Simulation summary

- a 5-layer stack of InSe in AbbA BccB CaaC AbbA CaaC stacking, sites lettered from the bottom, anions in capitals: optB86b-vdW (remark: not checked against measurements; sensitive to the choice of valence shells) interlayer distance between the facing atomic planes of layers 1 and 2 from the bottom 3.013 Å, interlayer distance between the facing atomic planes of layers 2 and 3 from the bottom 3.011 Å, interlayer distance between the facing atomic planes of layers 3 and 4 from the bottom 3.010 Å, interlayer distance between the facing atomic planes of layers 4 and 5 from the bottom 3.012 Å
- 6-layer WSe2 stack with stacking sequence AbA CaC BcB CaC AbA BcB from bottom to top, stacking written from the bottom layer up, anion sites capitalized: DFT (LDA) (remark: not checked against measurements) interlayer distance between the facing atomic planes of layers 1 and 2 from the bottom 3.077 Å, interlayer distance between the facing atomic planes of layers 2 and 3 from the bottom 3.086 Å, interlayer distance between the facing atomic planes of layers 3 and 4 from the bottom 3.088 Å, interlayer distance between the facing atomic planes of layers 4 and 5 from the bottom 3.085 Å, interlayer distance between the facing atomic planes of layers 5 and 6 from the bottom 3.077 Å